Computed values

the reactant complex of the gas-phase protolysis Ir(EtCp)(CO)2 + HCOOH → Ir(HCOO)(CO)2 + EtCpH (singlet; EtCpH: 1-ethylcyclopentadiene) was studied in ωB97X-D3(BJ), where its H-C distance (bond that the reaction forms) equals 3.09 Å and its H-C Mayer bond order (bond that the reaction forms) equals 0.02.
the transition state of the gas-phase protolysis Pt(MeCp)(CH3)2I + HI → Pt(MeCp)(CH3)I2 + CH4 (singlet path, step 2 of 2) was studied in ωB97X-D3(BJ), where its H-C distance (bond that the reaction forms) equals 1.13 Å and its H-C Mayer bond order (bond that the reaction forms) equals 0.79.